First-principles data

trigonal Ag2PtMg6 (P-3m1)
functional: DFT-r2SCAN
imaginary dielectric function ε_2 (interband only) at 0.5 eV: 45
imaginary dielectric function ε_2 (interband only) at 0.75 eV: 36
imaginary dielectric function ε_2 (interband only) at 1 eV: 27
imaginary dielectric function ε_2 (interband only) at 1.25 eV: 24
imaginary dielectric function ε_2 (interband only) at 1.5 eV: 31
imaginary dielectric function ε_2 (interband only) at 2 eV: 16